Simulation summary

* Ge$_2$SbGaTe$_5$ (space group No. 156), neutral Te vacancy ($\mathrm{V_{Te}}$) (next to 6 Ge), 36-atom host supercell, chemical potentials taken from the elemental phases: PET-OMat-S (machine-learned potential) (remark: doubtful: it includes the strain energy of another functional's geometry) formation enthalpy 1.28 eV
* wurtzite cadmium(II) selenide (10$\bar{1}$0) surface (space group No. 186), 11.2 Å thick: PBE EA 4.46 eV [observed: CdSe (hexagonal, P63mc): electron affinity 4.95 eV]
* ordered HfS$_{0.25}$Se$_{1.5}$Te$_{0.25}$ (space group No. 6), neutral Se vacancy ($\mathrm{V_{Se}}$) (site 2 of 6), 24 atoms per supercell: PBE+D3(BJ) mean radial displacement of the defect's first coordination shell (positive outward) 0.047 Å, greatest distance moved by any host atom 0.103 Å
* ordered LiSe$_{0.75}$S$_{0.25}$ (space group No. 156): GW (G0W0@PBE) calculated band gap 1.32 eV